Computed values

| compound | system | method | remark | result |
|---|---|---|---|---|
| the reaction Si3H8* → SiH3SiH2* + SiH3* on Si-terminated NbSi2(10-12) precovered with 7.8 CH3 per nm² | 1.53 nm² cell | r2SCAN+rVV10//rev-vdW-DF2 | the same calculation in rev-vdW-DF2 missed its lab check on clean surfaces' barriers; the surface itself rearranges; it may split as it lands; the saddle has no imaginary mode on a rigid slab; the layer rearranges into a higher form than its reference, and a lower one may exist; may include a further rebuilding of the surface; further bonds break past the saddle | activation energy from the adsorbed reactant 1.18 eV |
| reaction Rh(hfac)(CO)2* → Rh(CO)2* + hfac* on Rh(211) precovered with 5.6 CO per nm² | 1.78 nm² cell, hfac: hexafluoroacetylacetonate | rev-vdW-DF2 | this method missed its lab check on clean surfaces' barriers; the barrier may be too high, as the path starts above the reactants' lowest state; DFT didn't follow the whole path | activation energy from the adsorbed reactant 1.19 eV; transition-state level on the energy profile, with the gas-phase reactant as zero -1.29 eV |
| Al(C2H5)F2* → Al(C2H5)F* + F* step on Al-terminated D0₂₃-ZrAl3(110) | - | optB88-vdW//rev-vdW-DF2 | the same calculation in rev-vdW-DF2 missed its lab check | activation energy from the adsorbed reactant 0.47 eV; transition-state level on the energy profile, with the gas-phase reactant as zero -1.63 eV |
| reaction Ru(C2H5)Cp(CO)2* → Ru(C2H5)(CO)2* + (Cp)* on Ru(0001) precovered with 5.0 O per nm² | slab cell with a surface area of 1.59 nm² | optB88-vdW//rev-vdW-DF2 | the same calculation in rev-vdW-DF2 missed its lab check on clean surfaces' barriers; the barrier may be too high, as the path starts above the reactants' lowest state; DFT didn't follow the whole path | activation energy from the adsorbed reactant 1.14 eV; transition-state level on the energy profile, with the gas-phase reactant as zero -1.02 eV |
| the reaction SiCl4* → SiCl3* + Cl* on Si-terminated CoSi2(111) precovered with 6.3 CH2CHCH2 per nm² | 1.12 nm² cell | RPBE//rev-vdW-DF2 | the surface itself rearranges; the barrier may be too high, as the path starts above the reactants' lowest state; the layer rearranges into a higher form than its reference, and a lower one may exist; the search may have missed a lower arrangement of the layer; the barrier may be too low, as DFT didn't follow the whole path; the reactant is unbound in this method, so this means little | activation energy from the adsorbed reactant 3.12 eV |
| the reaction CH3NH2* → CH3* + NH2* on Al/Ru-terminated RuAl(110) | - | r2SCAN+rVV10//rev-vdW-DF2 | the same calculation in rev-vdW-DF2 missed its lab check; the slab's lower magnetic state isn't used | activation energy from the adsorbed reactant 2.13 eV; transition-state level on the energy profile, with the gas-phase reactant as zero 0.77 eV |
| (CH3)3CNH2* → CH3C(CH2)(CH3)NH2* + H* on Ir(111) precovered with 7.8 CO/nm² | slab cell with a surface area of 1.03 nm² | rev-vdW-DF2 | this method missed its lab check on clean surfaces' barriers; the layer rearranges into a higher form than its reference, and a lower one may exist | activation energy from the adsorbed reactant 1.15 eV; transition-state level on the energy profile, with the gas-phase reactant as zero 0.32 eV; ΔEa,app (covered − clean), with gas-phase reference states 1.26 eV |
| elementary step CH3NH* → CH3* + NH* over Al/Cu-terminated CuAl2(101) (θ phase) | - | r2SCAN+rVV10//rev-vdW-DF2 | the same calculation in rev-vdW-DF2 missed its lab check | activation energy from the adsorbed reactant 2.23 eV |
| reaction HCl* → Cl* + H* on Ni-terminated δ-Ni2Si(100) (axes b < a < c) precovered with 5.7 Cl per nm² | slab cell with a surface area of 1.05 nm² | rev-vdW-DF2 | this method missed its lab check on clean surfaces' barriers; an adsorbed state may be short-lived | activation energy from the adsorbed reactant 0.36 eV |
| reaction MoH2Cp2* → MoHCp2* + H* on Mo(321) precovered with 1.8 (Cp) per nm² | slab cell with a surface area of 1.67 nm² | optB88-vdW//rev-vdW-DF2 | the same calculation in rev-vdW-DF2 missed its lab check on clean surfaces' barriers; an adsorbate's ring lies on the surface, and has nearly left its metal; an adsorbed state may be short-lived; it may split as it lands | activation energy from the adsorbed reactant 0.02 eV |
| CH3N(C)CH2CN(CH)CH3* → CH3N(C)CH2CNCH3* + CH* on Co(0001) | - | optB88-vdW//rev-vdW-DF2 | the same calculation in rev-vdW-DF2 missed its lab check | activation energy from the adsorbed reactant 0.52 eV |
| CH3CHI(ads) → CH2CHI(ads) + H(ads) on the Pt(111) surface | - | rev-vdW-DF2 | this method missed its lab check | activation energy from the adsorbed reactant 0.95 eV |